DFT results

## tetragonal PbCsBr2I (P4/mmm, No. 123), under biaxial strain of +0.8% in the (100) plane
PBE+D3 results
remark: without LO-TO splitting
highest phonon wavenumber at q = 0 (without LO–TO splitting): 82 cm⁻¹

## orthorhombic GaAlS2Te (Imm2, No. 44)
r²SCAN results
harmonic average of the effective mass of holes over crystal directions: 1.681 m₀

## MnFeNi2 (P4/mmm), -3% biaxial strain in the (001) plane
GGA-PBE results
average DOS within approximately ±0.4 eV of the Fermi level: 0.895 states/eV per atom
highest spin magnetic moment among all atomic sites: 3.007 Bohr magnetons

## Zr4Fe6AlSb (P-3m1), spins ferromagnetic
DFT-LDA results
average DOS within approximately ±0.4 eV of the Fermi level: 0.848 states/eV per atom
near-EF spin polarization: -15.24 %
highest spin magnetic moment among all atomic sites: 1.354 Bohr magnetons